Calculated properties

According to DD-PBE0 on HSE06 geometries, O on N's site next to a vacancy of N in wurtzite GaN [P63mc] (charge +1, spin 1/2, about Cs symmetry, nucleus: Ga with 2 N at 1.96 Å and 1 O at 2.10 Å, with the most spin) (remark: the isotropic part lacks core polarization) has an isotropic ⁶⁹Ga hyperfine coupling a of 1762 MHz and an axial ⁶⁹Ga hyperfine coupling b (A∥ = a + 2b) of 40.1 MHz.